Q: What does DD-RSH-CAM give for Al incorporated on the Ta sublattice (AlTa) in anosovite-type tantalum(V) nitride (site 8f (6 × N, mean bond length 2.09 Å))?
A: The closest aluminum–nitrogen distance, charge state +2 is 1.89 Å, the Al off-site displacement, q = +2 is 0.60 Å, the closest aluminum–nitrogen distance, charge state -2 is 1.93 Å and the Al off-site displacement, q = -2 is 0.02 Å.

Task: estimate the DD-RSH-CAM result for Al incorporated on the Si sublattice (AlSi) in silicon carbodiimide nitride in Aea2.
Answer: closest aluminum–nitrogen distance, charge state +1 1.78 Å, Al off-site displacement, q = +1 0.08 Å, closest aluminum–nitrogen distance, charge state 0 1.80 Å, Al off-site displacement, q = 0 0.06 Å, closest aluminum–nitrogen distance, charge state -1 1.80 Å and Al off-site displacement, q = -1 0.05 Å

Task: estimate the HSE result for Al incorporated on the Si sublattice (AlSi) in alpha-silicon nitride (Wyckoff position 6c, coordinated by 4 N at an average distance of 1.73 Å).
Answer: closest aluminum–nitrogen distance, charge state 0 1.79 Å and Al off-site displacement, q = 0 0.07 Å